Simulation summary

formula & space group & theory & mean atomic volume [Å³ per atom] \\
\hline
orthorhombic NbTiMo2 & Imm2 & BEEF-vdW & 16.5 \\